Computed values

compound	symmetry	case	theory	theoretical band gap [eV]
Tl2Se5	-	slab model of the (010) surface, approximately 12 Å thick, with S on the outermost Se sites	HISS+SOC	1.0
Mg4CuGa(001) surface	#15	t_film = 7.2 Å	HSE06	0.0